DFT results

Within DFT-PBEsol, wurtzite AlSb (+1.5% (0001) biaxial strain) is found to have a strain energy per atom of 4.693 meV atom⁻¹ and an average in-plane normal stress (+ tensile, − compressive) of 1.706 GPa.